Simulation summary

Formula & System & Method & Remark & Core-level W 4f7/2 binding energy (from the Fermi level, calibrated to one measured line) [eV] & Core-level W 4f7/2 binding-energy shift (relative to the substrate's own line) [eV] & Initial-state part of the W 4f7/2 shift (relative to the substrate's own line) [eV] & Final-state (screening) part of the W 4f7/2 shift (relative to the substrate's own line) [eV] \\
\hline
clean W(110) surface & surface W atom (bonded to 10 W, and to N and Ta of the adsorbate; 0.2 Å above the adsorbate-free surface's top heavy atom; one of 2 alike) beside intact adsorbed Ta(NMe2)5, surface concentration Γ = 0.88 nm⁻² & r²SCAN ΔSCF on r²SCAN+rVV10 geometries & its lab check passed, but had no case like this; partly dissociated, with a bond stretched by over 18%; at best metastable, as a reacted form is lower & 31.27 & -0.12 & -0.02 & -0.10 \\